Calculated properties

Sr₂SnTiO₆ [P4/mmm] by HSEsol -> calculated direct band gap 3.700 eV
LiIrSc2 [Fm-3m] by PBEsol -> near-Fermi-level density of states (DOS, window half-width ≈ 0.2 eV) 0.622 states/eV per atom, average band velocity magnitude at EF 4.036 10⁵ m/s
Sr₃ZrHf₂O₉ [P4/mmm] by PBE -> calculated E_gap 3.55 eV
PbCdSSe [P3m1], on the lattice of PbZnSSe by PBE+D3(BJ) -> mean NN distance 2.628 Å, average distance from the Cd site to the atoms in its nearest-neighbour shell 2.480 Å